First-principles data

RhCuAg7 [#44] by r²SCAN+SOC (remark: doubtful: it includes the strain energy of another functional's geometry) -> mixing enthalpy with respect to I4/mmm RhCu8 and I4/mmm RhAg8 41.18 meV atom⁻¹